Task: estimate the revPBE+D3 result for bixbyite In2O3 (space group Ia-3).
Answer: isotropic shear modulus 56.6 GPa, isotropic Young's modulus 150 GPa, Poisson coefficient ν in the isotropic approximation 0.330, elastic constant C11 223 GPa, elastic constant C12 110 GPa and elastic constant C13 110 GPa
As measured, In2O3 (phase not stated) has a Young's modulus of 160.03 GPa (film, 298 K, crystallised by plasma bombardment at -800 V bias, on glass, 30 nm indentation depth, nanoindentation).

Q: What does BLYP give for skutterudite iridium triarsenide?
A: The isotropic shear modulus is 76.4 GPa, the isotropic Young's modulus is 185 GPa, the Poisson coefficient ν in the isotropic approximation is 0.211, the elastic constant C11 is 216 GPa, the elastic constant C12 is 52.2 GPa and the elastic constant C13 is 52.2 GPa.

Task: estimate the DFT-r2SCAN result for scheelite zirconium germanate.
Answer: isotropic shear modulus 97.6 GPa, isotropic Young's modulus 256 GPa, Poisson coefficient ν in the isotropic approximation 0.313, elastic constant C11 421 GPa, elastic constant C12 180 GPa and elastic constant C13 140 GPa

Q: What does optB88-vdW give for tetragonal zircon bismuth orthovanadate?
A: The isotropic shear modulus is 35.3 GPa, the isotropic Young's modulus is 96.2 GPa, the Poisson coefficient ν in the isotropic approximation is 0.365, the elastic constant C11 is 200 GPa, the elastic constant C12 is 43.0 GPa and the elastic constant C13 is 85.6 GPa.